Within B3LYP-D4/C-PCM, the first activated complex formed as H3PO4 splits the indium–nitrogen bond of InCl2(H2O)-NHIn(OH)2(H2O) (a cluster mimicking InN) in aqueous solution (3 further explicit waters, etchant at 1 mol/L, a path on which the metal first binds the new group; at this point: In-O forms) is found to have an internuclear distance of the scissile In–N bond to the leaving group of 2.160 Å, an imaginary frequency magnitude of 65 1/cm, a forming In–O bond distance of 3.324 Å and an angle θ between the incipient bond and the bond to the leaving group (LG) of 71 deg.
Within r²SCAN, an ordered alloy formed by replacing 1 out of every 16 Si atoms with Te in Si [Fd-3m, cubic] (neutral Si15Te supercell, space group R3m, uniaxial tension along [111], all other stress components relaxed) (remark: the cell distorts with no load, and only one orientation of that was followed; a metastable form, as the cell has a lower one with no load) is found to have a transverse strain along [1-10] at 15% tensile strain of -1.9 %, a transverse strain along [1-10] at 16.2% tensile strain of -1.9 %, a transverse strain along [1-10] at 16.9% tensile strain of -1.9 %, a transverse strain along [1-10] at 17.2% tensile strain of -1.9 % and a transverse strain along [1-10] at 17.5% tensile strain of -1.8 %.
the reaction SiH3N(CH3)2* → N(CH3)2* + SiH3* on Si-terminated TaSi2(10-12) precovered with 7.9 CH3 per nm² (1.53 nm² cell) was studied in RPBE//rev-vdW-DF2 (remark: the layer has a lower arrangement that the search missed; the saddle has no imaginary mode on a rigid slab; the surface itself rearranges; the layer rearranges into a higher form than its reference, and a lower one may exist), where its transition-state energy referenced to the vapour-phase reactant equals 2.91 eV.
the reaction CH2C(N)NC* → CH2CN* + CN* on Al/Ru-terminated RuAl(110) was studied in optB88-vdW//rev-vdW-DF2 (remark: the same calculation in rev-vdW-DF2 missed its lab check), where its activation energy from the adsorbed reactant equals 0.88 eV.
The reaction O-H* + InMe3 → O-InMe2* + CH4 (first ligand exchange) on hydroxylated ZnO(10-10) (wurtzite) with 3.0 terminal OH, 3.0 bridging OH and 3.0 H2O per square nanometre (1.34 nm² simulation cell) was studied in HSE06-D3(BJ)//r²SCAN+rVV10 (remark: r2SCAN+rVV10 missed its lab check on barriers), where its ΔE‡ measured from the infinitely separated reactants equals -0.35 eV and its Ea,rev (from adsorbed products) equals 1.94 eV.
Within r²SCAN, arsenic vacancy near the interface of (110)-oriented GaAs with HfO2 (0.9 Å deep in GaAs, measured from interface 1 (upper (110) face of GaAs against HfO2), 3 Ga + 1 Hf neighbours) (remark: one site in one model; a metastable level in HSE06; the defect moves or rebonds away from this site; includes a wider rearrangement of the stack; not converged with the cell's size; the same calculation in HSE06 missed its lab check) is found to have an energy of the -2/-3 transition level relative to the valence-band edge of GaAs of 0.69 eV.
Within r²SCAN, a substitutional iridium impurity (Ir_Ge) in Ge (-1 charge state, lattice parameters fixed at experimental values) (remark: the ground state's spin is unsure) is found to have a mean QTAIM charge q(Ge) of 3 atoms 2.3 Å from the centre of the defect of 0.24 e, a q_Bader(Ge) for one atom 2.4 Å from the defect center of 0.03 e, a mean QTAIM charge q(Ge) of 9 atoms 3.9 Å from the centre of the defect of 0.00 e and a mean QTAIM charge q(Ge) of 3 atoms 4.2 Å from the centre of the defect of -0.01 e.
Within DD-PBE0 on HSE06 geometries, the complex formed by aluminum incorporated on the hafnium sublattice and yttrium incorporated on the hafnium sublattice (Al_Hf–Y_Hf) in monoclinic HfO2 (charge -1, spin 1/2, about C1 symmetry, nucleus: O with 3 Hf at 2.04 to 2.13 Å, 4.9 Å from the atom with the most spin) (remark: this charge is never the stable one; the sign means little, as η is near 1) is found to have a ¹⁷O quadrupolar coupling constant CQ of -0.64 MHz.
Within r²SCAN, the V_Sc–B complex in ScAl [Pm-3m, cubic] (B coordinated by 4 Al and 3 Sc) is found to have a Bader charge on B of -2.41 e and a B Bader volume of 21.6 Å3.
the reaction Rh(EtCp)(cod)* + O* → Rh(cyclo[C(CHCH3)CHCHCHCH])(cod)* + OH* on Rh(111) precovered with 7.6 O per nm² (1.57 nm² cell, cod: 1,5-cyclooctadiene) was studied in optB88-vdW//rev-vdW-DF2 (remark: the same calculation in rev-vdW-DF2 missed its lab check on clean surfaces' barriers; the layer has a lower arrangement that the search missed; the search may have missed a lower arrangement of the layer; it binds differently on the clean surface; the clean surface's cell may differ in width), where its change in transition-state energy from the clean surface, with both energies relative to the gas equals 0.56 eV.
sphalerite-structure GaN:(Be,Si) with 8.33 at.% Be and 8.33 at.% Si relative to all cations (stress-free, Ga40Be4Si4N48 SQS supercell, one configuration) was studied in r²SCAN+rVV10 (remark: not checked against measurements), where its energy relative to the wurtzite phase equals -10.0 meV per formula unit.
Diffusion of interstitial copper in wurtzite BeO [P63mc, hexagonal] (path: the lowest for long-range travel within one plane, charge 0) was studied in HSE06 (remark: a rival form or path lies close; not checked against measurements), where its migration volume ΔVm = ∂Em/∂P equals 1.1 Å3.